Computed values

compound & symmetry & functional & remark & magnetic moment per atom [μB per atom] \\
\hline
InMnO3 & P63/mmc, No. 194 & PBE & - & 0.00 \\
GeSbTi & P4/nmm, No. 129 & r2SCAN & - & 0.00 \\
NdThGeP & I-4m2 & r²SCAN+rVV10 & 4f moments left out & 0.00 \\
GeIn2Na2S6 & I-42d, No. 122 & r²SCAN+rVV10 & - & 0.00 \\